Calculations on CdInGaSe4 in I-4 (-4.5% biaxial strain in the (110) plane) with PET-OMat-S (machine-learned potential) yield an E_strain of 24.92 meV per atom and an average in-plane stress (tensile positive) of -3.250 GPa.
Calculations on ordered Mg0.2Zn0.8O in P3m1 (+1% equibiaxial strain in (0001)) with MACE-MPA-0 (machine-learned potential) yield an E_strain of 1.591 meV per atom and an average in-plane stress (tensile positive) of 2.032 GPa.
Calculations on Ti6AlSiC4 in P-6m2 (+1% equibiaxial strain in (0001)) with PBE yield an E_strain of 2.879 meV per atom and an average in-plane stress (tensile positive) of 3.816 GPa.
With PET-OMat-S (machine-learned potential), we obtain for Al4Te2SeS in Pm (+1% biaxial (100) strain at constant perpendicular cell length) an E_strain of 1.151 meV per atom and an average in-plane stress (tensile positive) of 0.619 GPa.
With PET-OMAD-S+D3(BJ) (machine-learned potential), we obtain for GeSi2N4 in P2_1/m (+1.6% equibiaxial strain in (001)) an E_strain of 6.795 meV per atom and an average in-plane stress (tensile positive) of 6.128 GPa.
With PBEsol, we obtain for MgSe2O5 in C2/c (+2.4% strain applied along the [001] axis) an E_strain of 0.688 meV per atom and a uniaxial stress (tension positive) of 0.922 GPa.
With PBEsol, we obtain for ordered Sn0.3Ge0.4Si0.3 in R3m (+5.4% shear, axes [1-100] and [0001]) an E_strain of 7.880 meV per atom and a shear stress τ of 1.822 GPa.
Calculations on Ag2Cu2Al in R3m (+1.2% strain applied along the [0001] axis) with BLYP yield an E_strain of 0.650 meV per atom and a uniaxial stress (tension positive) of 1.179 GPa.
Calculations on Mn6IrPt in P-6m2 (+1.5% equibiaxial strain in (0001)) with PBEsol (remark: doubtful: it includes the strain energy of another functional's geometry) yield an E_strain of 24.19 meV per atom.
Calculations on MnSeTe in P2_1/c (+1.2% strain applied along the [001] axis) with PET-OMat-S (machine-learned potential) yield an E_strain of 1.310 meV per atom and a uniaxial stress (tension positive) of 1.715 GPa.
With TPSS, we obtain for Al2NP in R3m (+2.4% biaxial (0001) strain at constant perpendicular cell length) an E_strain of 13.55 meV per atom and an average in-plane stress (tensile positive) of 5.739 GPa.
With SevenNet-l3i5 (machine-learned potential), we obtain for Zr2Fe3Ga in P6_3/mmc (+2.4% equibiaxial strain in (10-10)) an E_strain of 10.37 meV per atom and an average in-plane stress (tensile positive) of 4.487 GPa.
Calculations on low clinoenstatite MgSiO3 (+0.8% equibiaxial strain in (010)) with rigid-ion Morse (force field) yield an E_strain of 0.858 meV per atom and an average in-plane stress (tensile positive) of 1.582 GPa.
Calculations on SnSiGe2 in I-42d (+1.5% biaxial strain in the (001) plane) with GFN1-xTB (tight binding) yield an E_strain of 3.401 meV per atom and an average in-plane stress (tensile positive) of 1.416 GPa.
Calculations on Ti2NbC2N in I4mm (-4.5% strain along the [100] axis, no transverse cell relaxation) with PET-OMAD-S (machine-learned potential) yield an E_strain of 34.63 meV per atom and a uniaxial stress (tension positive) of -25.66 GPa.
Calculations on ordered Sc0.8In0.2N in R-3m (-1.6% equibiaxial strain in (0001)) with PBE yield an E_strain of 9.015 meV per atom and an average in-plane stress (tensile positive) of -7.613 GPa.